Computed values

- tetragonal PbZr₃O₈ (I4̄2m, No. 121): r2SCAN shifted to the HSE06 gap n_⊥c (λ = 589 nm) 2.36, refractive index along the c axis at 589 nm 2.23